strontium copper silicide (SrCu9Si2) (I4_1/amd, #141) / r2SCAN / reflectance at 450 nm 53 % / reflectance at 550 nm 51 % / reflectance at 633 nm 64 % / reflectance at 650 nm 67 %
intermetallic Sc5Pt2 (Ibam, #72) / r2SCAN / reflectance at 450 nm 41 % / reflectance at 550 nm 46 % / reflectance at 633 nm 51 % / reflectance at 650 nm 51 %
Cu(O2)F (C2221) / r2SCAN+rVV10 / reflectance at 450 nm 59 % / reflectance at 550 nm 55 % / reflectance at 633 nm 52 % / reflectance at 650 nm 51 %
intermetallic Sr2Pd2Zn3 (C2/m, #12) / r2SCAN / reflectance at 450 nm 41 % / reflectance at 550 nm 59 % / reflectance at 633 nm 66 % / reflectance at 650 nm 67 %